DFT results

Crystal  Symmetry  Case  Theory  Remark  Result
CH2CCHNH adsorbed on Al/Cu-terminated θ-CuAl2 (101) slab  -  -  rev-vdW-DF2  -  q_ads (Bader) -1.88 e; work function change upon adsorption at one adsorbate per 1.41 nm² -0.39 eV; ω_max of the adsorbate (harmonic) 3447 cm-1
reaction SiH2SiH2* → 2 SiH2* on Ni-terminated δ-Ni2Si(100) (axes b < a < c) precovered with 2.9 PF3 per nm²  -  surface cell area 1.05 nm²  rev-vdW-DF2  the layer rearranges into a higher form than its reference, and a lower one may exist; an earlier saddle may be higher  TS bond distance of the cleaving Si–Si bond 4.38 Å; transition-state imaginary-mode wavenumber with immobile slab atoms, sign dropped 61 cm-1; Bader charge on the adsorbate in the transition state (net) 0.59 e; zero-point energy contribution to the forward activation barrier -0.01 eV
CH4 on the bare nickel (100) surface  -  molecular adsorbate, areal density 1.04 nm⁻²  r²SCAN+rVV10  this method missed its lab check  adsorption energy, defined as E(adsorbate/surface) − E(surface) − E(free adsorbate) -0.19 eV
reaction Al(CH3)2Cl* → Al(CH3)Cl* + CH3* on Al-terminated γ-TiAl(110) precovered with 8.8 CH3 per nm²  -  surface cell area 1.37 nm²  harmonic transition-state theory on RPBE//rev-vdW-DF2  the layer has a lower arrangement that the search missed; the barrier may be too high, as the path starts above the reactants' lowest state; the saddle has no imaginary mode on a rigid slab; the surface itself rearranges; counts from the reactant's rearranged layer; the top may be too high, as its layer is in a higher form than the reactant's; the search may have missed a lower arrangement of the layer; may include a further rebuilding of the surface; the layer is metastable; any barrier to entering the layer is left out; DFT didn't follow the whole path; may be too fast, as any rise to the separated fragments isn't counted  log10 of the probability of reaction per impinging gas molecule at 300 °C, provided the layer does not block it -25.0
monoclinic zirconium dioxide  P21/c, no. 14  Ti–Ge defect pair (Ti(Zr)–Ge(Zr)), charge 0, atom: Ge with 6 O at 1.87 to 2.26 Å, part of the defect  r²SCAN ΔSCF  such values missed their lab check  Ge 2p core-level binding energy shift relative to substitutional Ge on the Zr site in charge state 0 -0.07 eV; initial-state term of ΔE_B(Ge 2p) (reference: Ge on the Zr site, defect charge 0) -0.09 eV; final-state contribution to the Ge 2p core-level shift relative to Ge on the Zr site in charge state 0 0.02 eV
reaction of SiH2(OH)-SiH3 with H2O2/HCl in water (Si-Si bond oxidation, silicon cluster model)  -  +3 explicit H2O, [preassociated etchant] = 1 M, stepwise oxidation  PBE0-D3(BJ)/SMD//B3LYP-D4  this method missed its lab check  Gibbs free energy of the reactant complex relative to the separated reactants at 25 °C 14.0 kJ mol⁻¹; Gibbs free energy of the first transition state (Si-O bond formation and H transfer) relative to the separated reactants at 25 °C 38.7 kJ mol⁻¹; relative free energy ΔG of the adduct IM1 at 25 °C (separated reactants taken as zero) 40.5 kJ mol⁻¹; ΔG(IM2) relative to isolated reactants (adduct, T = 25 °C) 42.7 kJ mol⁻¹; Gibbs energy of the third transition state relative to the separated reactants (2 Si-O bonds form, Si-Si breaks, O-O breaks and H transfer, 25 °C) 81.9 kJ/mol; Gibbs free energy change from the separated reactants to the product complex at 25 °C -511.1 kJ mol⁻¹
Ni(CH2CHCH2)2 on Al/Ni-terminated NiAl(110) with 10.7 preadsorbed H atoms/nm²  -  surface cell area 0.94 nm²  rev-vdW-DF2  this method missed its lab check on clean surfaces; the layer rearranges into a higher form than its reference, and a lower one may exist  energy of adsorption (negative = exothermic) -0.78 eV; shift in adsorption energy vs. the clean surface (positive if weaker) 0.18 eV
baddeleyite-type hafnia  -  Ti–Sn defect pair (Ti(Hf)–Sn(Hf)), charge +1, spin 1/2, about C1 symmetry, nucleus: Hf with 7 O at 2.03 to 2.23 Å, 2.23 Å from the atom with the most spin  HSE  -  site spin magnetisation (Voronoi-cell integration) -0.010 electrons; local p-channel spin population (PAW-sphere projection) -0.001 electrons; d contribution to the site's PAW-sphere spin magnetisation -0.010 electrons
GaAl3P4  P-43m  Re on Al's site, an ordered alloy  r²SCAN  the spin is unsure  Re local moment for q = -1 (PAW sphere) 0.41 Bohr magnetons
non-crystalline In–Ga–Zn oxide with [In]:[Ga]:[Zn] = 3:2:1  -  O atom (neighbours Ga at 1.88 Å (which has 4 O), Ga at 1.88 Å (4 O), Ga at 2.05 Å (5 O)), sample 3, generated by quenching, no defect introduced, smeared by 1 eV, energy axis anchored to the peak position measured for ZnO  r²SCAN with a full core hole  such values missed their lab check; a learned potential made the glass  E_onset (O K-edge, σ = 0.25 Mb) 532.53 eV; center of mass of the O K-edge XAS spectrum between 528 and 548 eV 538.73 eV; position of the 1st of 2 absorption peaks at the O K edge 534.1 eV; absorption peak position E_peak at the O K edge (peak 2 of 2) 538.2 eV
unsupported 6-cation-layer Hf0.5Zr0.5O2 (111) slab cleaved from the monoclinic P21/c phase  -  layer-ordered Hf/Zr, no adsorbates, 1 Sr on Hf sites with 1 O vacancy per 49 Å² cell, dopants in the middle layers  r²SCAN on r²SCAN+rVV10 geometries  not checked against measurements  dopant formation energy with rock-salt SrO as source and monoclinic HfO2 as sink 1.418 eV per Sr; magnitude of the change in the vacuum-level step ΔE_vac due to doping 0.35 eV
Sn-substituted perovskite BaZrO3 (6 Sn on Zr sites per 8 formula units)  -  one stress-free SQS supercell, P4/mmm symmetry, a_pc ≤ b_pc ≤ c_pc  PBEsol on r²SCAN+rVV10 geometries  not checked against measurements  average a-axis dynamical effective charge of barium 2.77 e; site-averaged b-axis Born effective charge of barium 2.77 e; mean cc component of the Born effective charge tensor of Ba 2.77 e; average a-axis dynamical effective charge of tin 4.47 e; site-averaged b-axis Born effective charge of tin 4.47 e; mean cc component of the Born effective charge tensor of Sn 4.48 e
amorphous In-Ga-Zn oxide (In:Ga:Zn = 1:3:6)  -  O atom (neighbours Ga at 1.89 Å (which has 3 O), Zn at 1.96 Å (4 O), Zn at 2.10 Å (4 O), In at 2.20 Å (5 O); H at 2.17 Å; 1.71 Å from the defect) at an O vacancy holding one H (charge 0; as H on metal; the missing O was bonded to 1 In, 2 Ga and 1 Zn; nearest metals Zn at 1.7 Å, Ga at 1.9 Å, Ga at 2.3 Å, In at 2.7 Å and Ga at 3.2 Å)  r²SCAN  a learned potential made the glass; it may ionize in a larger cell; this form is never the stable one in HSE06  atomic s spin population ρ_s in the PAW sphere 0.008 electrons; l = 1 projected spin population in the atom's PAW augmentation sphere 0.062 electrons
the reaction Al(CH3CH(CH2)CH3)3* → Al(CH3CH(CH2)CH3)2* + CH3CH(CH2)CH3* on Al/Sc-terminated Al3Sc(111) precovered with 2.5 (Cp) per nm²  -  2.03 nm² cell  harmonic transition-state theory on optB88-vdW//rev-vdW-DF2  the same calculation in rev-vdW-DF2 missed its lab check on clean surfaces' barriers; the surface itself rearranges; any barrier to entering the layer is left out; may be too fast, as any rise to the separated fragments isn't counted  log10 of the probability of reaction per impinging gas molecule at 300 °C, provided the layer does not block it -3.8
3C-silicon carbide  F-43m, no. 216  Ir atom occupying a Si lattice site (Ir(Si)), M_tot = 0 μ_B at q = +1, M_tot = 1 μ_B at q = 0  DD-r²SCAN  -  generalised configuration coordinate offset ΔQ between the +1 and 0 charge states 0.70 amu^½ Å; ΔR_max between charge states +1 and 0 0.06 Å
RuSi  Pm-3m  in biaxial tension in (100), equal strains in the plane, free along its normal  r²SCAN  -  length of the most stretched Ru–Ru bond at 0% biaxial strain 2.913 Å; length of the most stretched Ru–Ru bond at 0.8% biaxial strain 2.936 Å; length of the most stretched Ru–Ru bond at 2% biaxial strain 2.971 Å; length of the most stretched Ru–Ru bond at 4% biaxial strain 3.030 Å; length of the most stretched Ru–Ru bond at 6% biaxial strain 3.088 Å
chlorinated α-Al2O3(0001) (terminal Cl density 5.1 nm⁻², bridging OH density 5.1 nm⁻²)  -  reaction O-H* + SiH2Cl2 → O-SiH2Cl* + HCl (first ligand exchange), 1.37 nm² supercell  transition-state theory on HSE06-D3(BJ)//r²SCAN+rVV10  r2SCAN+rVV10 missed its lab check on barriers  log10 reaction rate (s⁻¹ per free site, from the gas, 1 Torr, 100 °C) -23.3; log10 reaction rate (s⁻¹ per free site, from the gas, 1 Torr, 200 °C) -18.4; log10 reaction rate (s⁻¹ per free site, from the gas, 1 Torr, 300 °C) -15.1; log10 reaction rate (s⁻¹ per free site, from the gas, 1 Torr, 400 °C) -12.8; log10 of the rate constant (s⁻¹) for reaction from the adsorbed state at 100 °C -16.0; log10 of the rate constant (s⁻¹) for reaction from the adsorbed state at 200 °C -10.2
(101) surface of α-cristobalite SiO2 with 4.9 Q³ silanols per nm²  -  reaction Y-O-H* + Ti(OMe)4 → Y-O-Ti(OMe)3* + MeOH (next cycle's ligand exchange; following O-H* + YCp3 → O-Y(C5H5)2* + CpH and then O-Y(C5H5)2* + H2O → O-Y(C5H5)(OH)* + CpH and then O-Y(C5H5)(OH)* + H2O → O-Y(OH)2* + CpH; the grafted Y is bonded to three O and one OH of the surface), 1.63 nm² supercell  r²SCAN+rVV10  a surface group had already gained or lost an atom, unlike in the equation; the reference surface relaxed to a lower form; the starting fragment isn't quite the equation's  post-reaction bond distance R(Ti-O) of the newly formed bond 1.74 Å
ZrB2 (zirconium diboride)  P6/mmm, no. 191  migration of the Ir interstitial  PBEsol on r²SCAN geometries  not checked against measurements  migration barrier within the (001) plane 3.67 eV; upper-bound activation energy for migration in three dimensions 4.06 eV; energy of the true interstitial relative to the lowest-energy configuration, in which it occupies a host site 3.33 eV; migration barrier for purely interstitial diffusion, without occupying a host lattice site 0.48 eV
clean TiN(100) surface  -  N atom (in C2H6N; bonded to 2 C, and to Ti of the surface) of the adsorbed product of the step Sn(NMe2)4 → Sn(NMe2)3* + NMe2*, adsorption density 0.86 nm⁻²  r²SCAN ΔSCF on r²SCAN+rVV10 geometries  its lab check passed, but had no case like this; the product may have lower forms  N 1s initial-state shift vs. the substrate line -0.32 eV
near-interface V_N in a pseudomorphic Al0.5Ga0.5N/GaN(0001) heterostructure  -  6.0-Å depth in Al0.5Ga0.5N relative to interface 1, where Al0.5Ga0.5N meets the (0001) Ga-face of GaN, 2 bonds to Al and 2 to Ga  TASK  one site in one model; the same calculation in HSE06 missed its lab check  effective correlation energy U for defect charge q = +2 -0.29 eV; effective correlation energy U for defect charge q = +1 2.90 eV; effective correlation energy U for defect charge q = 0 0.35 eV
polar orthorhombic (Pca21) ZrO2 with Er on 6.25% of the cation sites and compensating vacancies on 1.56% of the O sites  -  clamped to the polar phase's (001) plane at 0% biaxial strain, in its own lowest orientation, one quasi-random Zr30Er2O63 cell  GGA-PBEsol  not checked against measurements  minimum pseudocubic lattice parameter 5.064 Å; length of the middle pseudocubic axis 5.098 Å; long-axis lattice parameter of the pseudocubic cell 5.265 Å
bare (10-10)-oriented wurtzite ZnO substrate  -  reaction Ti(OiPr)4 → Ti(OiPr)3* + OiPr* (dissociative adsorption), 1.34 nm² surface cell  r²SCAN+rVV10  crowded by its periodic images  ZPE shift of the forward reaction barrier, from the adsorbed state -0.04 eV; change in the transition-state energy on including ZPE, versus separated reactants -0.04 eV
S_Si substitution at the coincidence-site-lattice interface between tetragonal MoSi2(110) and a graphene bilayer  -  one solute per 0.71 nm² of interface, 4:13 surface-cell match, rotation angle 13.9°, graphene under 2.1% and 1.8% in-plane strain  r²SCAN+rVV10  not checked against measurements; an idealized interface, with no sites tried inside the graphene  E_seg,FS (substitutional site in bulk MoSi2, solute on the MoSi2 fracture surface, negative if favourable) -2.56 eV
partially F-substituted H–Si(111), one H per top Si atom before 7.8 H→F exchanges per nm²  -  one impact of a neutral 25 eV Ar atom, normal incidence, impact parameter 1.72 Å to F (1.6 Å above the top) and 1.72 Å to Si (at the top), slab at 0 K  r²SCAN molecular dynamics  one trajectory, not a mean  closest-approach distance r_min of the projectile to any fluorine atom 1.96 Å; closest-approach distance r_min of the projectile to any silicon atom 1.61 Å; maximum E_recoil over all Si atoms of the slab 7.77 eV; maximum E_recoil over all F atoms of the slab 2.04 eV
non-crystalline In–Ga–Zn oxide with [In]:[Ga]:[Zn] = 3:1:1  -  O atom (bonded to 2 In and 2 Zn; 2.51 Å from the defect) at an O vacancy with one H 2.9 Å away (charge -1; as H on metal; the missing O was bonded to 2 In, 1 Ga and 1 Zn; the metals nearest to the vacant site are In at 1.4 Å, Ga at 1.7 Å, In at 2.5 Å, Zn at 2.5 Å and In at 3.6 Å)  r²SCAN  such values missed their lab check; a learned potential made the glass; metals trap two of the electrons, and in HSE06 such forms are almost never as stable as charge +1  nuclear quadrupole coupling constant C_Q of ¹⁷O 2.08 MHz; electric-field-gradient (EFG) asymmetry η 0.77
MoCp(CO)2(NO) adsorbed on Mo(321) precovered with 10.8 O per nm²  -  surface cell area 1.67 nm²  RPBE//rev-vdW-DF2  the same calculation in rev-vdW-DF2 missed its lab check on clean surfaces; it may split as it lands  shift in adsorption energy vs. the clean surface (positive if weaker) 3.28 eV
clean Cu(100) single-crystal surface  -  ordered monolayer of the alcohol C18H38O (R-OH → RO* + ½ H2, R = octadecyl), coverage 5.26 molecules nm⁻², 2 per surface cell  r²SCAN+rVV10 on rev-vdW-DF2 geometries  this kind of calculation missed its lab check; such changes were mostly too negative  work function change upon coating -1.33 eV
reaction AlH2(Cp)* → AlH2* + (Cp)* on Al-terminated Ni2Al3(10-11)  -  -  RPBE//rev-vdW-DF2  an earlier saddle may be higher; no saddle was found on the path  apparent barrier along the proposed path, referenced to the gas-phase reactant -1.06 eV
non-crystalline In–Ga–Zn oxide with [In]:[Ga]:[Zn] = 1:4:1  -  O atom (bonded to 2 Ga and 1 Zn; to 2 Ga without the defect; 3.93 Å from the defect) at an O vacancy with one H 2.5 Å away (charge +1; as H on metal; the missing O was bonded to 3 Ga; the metals nearest to the vacant site are Ga at 1.8 Å, Ga at 2.2 Å, Ga at 2.3 Å, Zn at 2.8 Å and Ga at 3.1 Å)  r²SCAN  not checked against measurements; a learned potential made the glass; without the cell's charged background, about 0.2 eV higher per unit of positive charge; with the core hole its sign may differ  O 1s XPS binding energy shift (initial-state approximation) referenced to the mean of all O sites in the defect-free film -0.18 eV; initial-state O 1s core-level shift (CLS) from the same atom's binding energy in the pristine structure 0.24 eV
zincblende indium(III) phosphide  -  H–B defect pair (H(i)–B(In)), charge 0, spin 1/2, about C3v symmetry, nucleus: P with 4 In at 2.55 to 2.56 Å, 4.02 Å from the atom with the most spin, mean of 3 alike  HSE  this charge is never the stable one  site spin magnetisation (Voronoi-cell integration) 0.024 electrons; s contribution to the site's PAW-sphere spin magnetisation 0.002 electrons; local p-channel spin population (PAW-sphere projection) 0.012 electrons
non-crystalline In–Ga–Zn oxide with [In]:[Ga]:[Zn] = 2:1:2  -  O atom (bonded to 2 In and 1 Ga; to 3 In and 1 Ga without the defect; 2.69 Å from the defect) at an O vacancy holding one H (charge -1; as H on metal; the missing O was bonded to 2 In and 1 Ga; nearest metals Ga at 1.6 Å, In at 1.6 Å, In at 2.8 Å, Ga at 3.2 Å and Zn at 3.5 Å)  r²SCAN  not checked against measurements; a learned potential made the glass; it may ionize in a larger cell; metals trap two of the electrons, and in HSE06 such forms are almost never as stable as charge +1; without the cell's charged background, about 0.2 eV higher per unit of positive charge; with the core hole its sign may differ  O 1s XPS binding energy shift (initial-state approximation) referenced to the mean of all O sites in the defect-free film -0.18 eV; initial-state O 1s core-level shift (CLS) from the same atom's binding energy in the pristine structure -0.24 eV